Simulation summary

amorphous HfO2 with 6.7 OH/nm², reaction HfCl4 → HfCl3* + Cl* at a full inhibitor layer of isopropanol (bound by iPrOH + OH* → C3H7O* + H2O; 5.0 per nm²), A = 1.19 nm², P = 10 Pa / transition-state theory on optB88-vdW//r²SCAN+rVV10 (remark: not checked against measurements; from a constrained structure, not a true saddle; one patch of a glass that a learned potential made; with estimated vibrations) / log10(k/s⁻¹) from the adsorbed state at 250 °C: -1.8
α-cristobalite SiO2(101) with 4.9 Cl per nm², reaction MoCl5 → MoCl4* + Cl* (opening one of the surface's Si-O bonds), 1.63 nm² cell, gas at 10 Pa / transition-state theory on optB88-vdW//r²SCAN+rVV10 (remark: r2SCAN+rVV10 missed its lab check on sticking probabilities; a lower path may exist; with estimated vibrations) / log10(k/s⁻¹) from the adsorbed state at 250 °C: -19.1
clean W(110), reaction HfCp(NMe2)3 → C11H22HfN3* + H* (by C-H scission; HfCp(NMe2)3 = (cyclopentadienyl)tris(dimethylamido)hafnium) at a full inhibitor layer of butyl(dimethylamino)dimethylsilane (bound by SiMe2(nBu)(NMe2) → SiC8H20N* + ½ H2; 2.0 per nm²), less one molecule per cell,, A = 1.48 nm², P = 10 Pa / transition-state theory on rev-vdW-DF2//r²SCAN+rVV10 (remark: not checked against measurements; from a constrained structure, not a true saddle; the top may be a constrained point on the way into the layer; with estimated vibrations) / log10(k/s⁻¹) from the adsorbed state at 250 °C: 8.5 / log10 of the rate constant of the reverse reaction in s⁻¹ at 250 °C: 1.7
amorphous Ta2O5 with 4.7 OH per nm² after the reaction O-H* + Ru(EtCp)(dmpd) → O-Ru(EtCp)* + Hdmpd, reaction Ru(EtCp)* + H2 → RuH* + EtCpH, A = 1.27 nm², P = 10 Pa / transition-state theory on ωB97M-V//r²SCAN+rVV10 (remark: not checked against measurements; a bond of the adsorbed molecule is much longer than in the gas; from a constrained structure, not a true saddle; one patch of a glass that a learned potential made; the precursor's own reaction is doubtful; the slab has a lower form; with estimated vibrations) / log10(k/s⁻¹) from the adsorbed state at 250 °C: 4.2
H-passivated Si(110) with a single H bonded to every outermost Si atom, reaction Si-H* + MoCl5 → Si-Cl* + MoHCl4, A = 1.25 nm², P = 10 Pa / transition-state theory on rev-vdW-DF2//r²SCAN+rVV10 (remark: this method missed its lab check on sticking probabilities) / log10(k/s⁻¹) from the adsorbed state at 250 °C: 4.0
clean (100) surface of TiN, reaction [C6H5N]H* + WF6 → [C6H5N]WF5* + HF at a full inhibitor layer of aniline (bound by aniline → C6H6N* + ½ H2; 4.5 per nm²), less one molecule per cell,, A = 1.78 nm², P = 10 Pa / transition-state theory on optB88-vdW//r²SCAN+rVV10 (remark: not checked against measurements; from a constrained structure, not a true saddle; the adsorbed precursor is ionized, so this holds only at about one per cell; the top may be a constrained point on the way into the layer; with estimated vibrations) / log10(k/s⁻¹) from the adsorbed state at 400 °C: 8.2
clean Ru(10-10), reaction Ru(EtCp)2 → Ru(EtCp)* + EtCp* (Ru(EtCp)2 = bis(ethylcyclopentadienyl)ruthenium) at a full inhibitor layer of aniline (bound by aniline → C6H6N* + ½ H2; 3.3 per nm²), A = 0.92 nm², P = 10 Pa / transition-state theory on optB88-vdW//r²SCAN+rVV10 (remark: not checked against measurements; crowded by its periodic images; from a constrained structure, not a true saddle; its electronic state is in doubt; r2SCAN+rVV10's magnetism here may be an artefact; the inhibitors move aside, over an unknown barrier; with estimated vibrations) / log10(k/s⁻¹) from the adsorbed state at 250 °C: -39.9
(2×1)-O/Mo(110) with 1/2 ML of O at 3-fold sites, reaction Hf(NMe2)4 → HfC6H18N3* + C2H6N* (Hf(NMe2)4 = tetrakis(dimethylamido)hafnium) at a full inhibitor layer of butanethiol (bound by BuSH → C4H9S* + ½ H2; 5.0 per nm²), A = 1.82 nm², P = 10 Pa / transition-state theory on rev-vdW-DF2//r²SCAN+rVV10 (remark: not checked against measurements; from a constrained structure, not a true saddle; the inhibitors move aside, over an unknown barrier; with estimated vibrations) / log10(k/s⁻¹) from the adsorbed state at 250 °C: -54.3
bare Cu(111), reaction Ru(tmm)(CO)3 → Ru(tmm)(CO)2* + CO* (Ru(tmm)(CO)3 = tricarbonyl(trimethylenemethane)ruthenium) at a full inhibitor layer of HCOOH (bound by HCOOH → CHO2* + ½ H2; 6.7 per nm²), 1.48 nm² cell, gas at 10 Pa / transition-state theory on rev-vdW-DF2//r²SCAN+rVV10 (remark: not checked against measurements; a lower path may exist; from a constrained structure, not a true saddle; the inhibitors move aside, over an unknown barrier; with estimated vibrations) / log10(k/s⁻¹) from the adsorbed state at 250 °C: -5.4
clean tungsten-terminated WC(0001), reaction HfCp(NMe2)3 → Hf(NMe2)3* + C5H5* (HfCp(NMe2)3 = (cyclopentadienyl)tris(dimethylamido)hafnium), A = 0.88 nm², P = 10 Pa / transition-state theory on rev-vdW-DF2//r²SCAN+rVV10 (remark: this method missed its lab check on sticking probabilities; a higher saddle may lie on the way; crowded by its periodic images; with estimated vibrations) / log10(k/s⁻¹) from the adsorbed state at 250 °C: -0.1
amorphous Al2O3 with 7.2 OH/nm², reaction O-H* + Ru(EtCp)(NC4H4) → O-Ru(NC4H4)* + EtCpH (Ru(EtCp)(NC4H4) = (ethylcyclopentadienyl)(pyrrolyl)ruthenium), A = 1.11 nm², P = 10 Pa / transition-state theory on rev-vdW-DF2//r²SCAN+rVV10 (remark: this method missed its lab check on sticking probabilities; a lower path may exist; one patch of a glass that a learned potential made; the slab has a lower form) / log10(k/s⁻¹) from the adsorbed state at 250 °C: -12.7
m-ZrO2(-111) hydroxylated with 4.5 bridging OH nm⁻², reaction Zr(NMe2)4 → Zr(NMe2)3* + NMe2* (Zr(NMe2)4 = tetrakis(dimethylamido)zirconium) at a full inhibitor layer of aniline (bound by aniline + OH* → C6H6N* + H2O; 2.3 per nm²), less one molecule per cell,, A = 1.33 nm², P = 10 Pa / transition-state theory on HSE06-D3(BJ)//r²SCAN+rVV10 (remark: not checked against measurements; with estimated vibrations) / log10(k/s⁻¹) from the adsorbed state at 250 °C: 7.7
clean Ir(111), reaction [C5H14NSi]* + MoO2Cl2 → Cl* + [C5H14NSi]MoO2Cl* at a full inhibitor layer of (dimethylamino)trimethylsilane (bound by SiMe3(NMe2) → SiC5H14N* + ½ H2; 1.9 per nm²), A = 1.59 nm², P = 10 Pa / transition-state theory on optB88-vdW//r²SCAN+rVV10 (remark: not checked against measurements; an unconfirmed saddle; with estimated vibrations) / log10(k/s⁻¹) from the adsorbed state at 400 °C: 5.9
amorphous WO3 with 4.1 OH per nm² (a model of tungsten's native oxide), carrying the product of O-H* + Mo(cht)(CO)3 → O-Mo(CO)3(cht·H)*, reaction Mo(CO)3(cht·H)* + H2 → Mo(CO)2(cht·H)(H2)* + CO, A = 1.46 nm², P = 10 Pa / transition-state theory on HSE06-D3(BJ)//r²SCAN+rVV10 (remark: not checked against measurements; one patch of a glass that a learned potential made; the precursor's own reaction is doubtful; with estimated vibrations) / log10(k/s⁻¹) from the adsorbed state at 250 °C: -1.5